According to HSE06 hybrid DFT, lithium silver indium chloride (LiAgInCl3) (Imm2, orthorhombic) (remark: doubtful: it includes the strain energy of another functional's geometry) has an energy of mixing from Li2InCl3 and Ag2InCl3 in the Immm structure of 3.373 meV/atom.